ordered Mg$_{0.25}$Zn$_{0.75}$O in #65, -2.4% uniaxial strain parallel to [100] / vdW-DF-cx / volume 9.7 Å^3/atom
NbNaF$_{6}$ in #225, using the InNbF$_{6}$ cell parameters / G0W0+BSE / ground-state direct-exciton binding energy 5.145 eV / energy of the lowest optically active exciton 7.038 eV / refractive index at 589 nm including excitonic effects 1.283
Ag$_{4}$Au in #71 / r2SCAN / lowest zone-center optical phonon frequency (negative if imaginary) 51.32 cm-1
SnPd$_{4}$Y$_{2}$Si$_{3}$ in #38 / HSE06 / average DOS within approximately ±0.2 eV of the Fermi level 0.330 states/eV per atom
Mo$_{2}$N in #194 / PBEsol / phonon resistivity ρ$_{ph}$ perpendicular to c at T = 300 K 30.40 μΩ·cm / c-axis electron-phonon resistivity at 300 K 25.96 μΩ·cm / dimensionless electron–phonon coupling λ$_{el}$-ph 0.796 / mean free path of electrons at 300 K 2.711 nm
Al$_{4}$PAs$_{2}$Sb in #115, using the Ga$_{4}$PAs$_{2}$Sb cell parameters / PET-OMat-S (machine-learned potential) (remark: without LO-TO splitting) / top zone-centre optical mode 404 cm-1
GaPt$_{2}$Ti in #194 / r2SCAN+SOC / volume 16.0 Å^3/atom
CdSr$_{2}$O$_{3}$ in #164 / r2SCAN / incompressibility 108 GPa